Computed values

We ran optB88-vdW on Ti4CN (space group #65) (remark: doubtful: it includes the strain energy of another functional's geometry) and found that its enthalpy of formation is -1.2 eV atom⁻¹.